With mBEEF, we obtain for IrTi2 (100) (I4/mmm, tetragonal) (7.6 Å thick film) (remark: doubtful: it includes the strain energy of another functional's geometry) a surface energy of 2.83 J/m².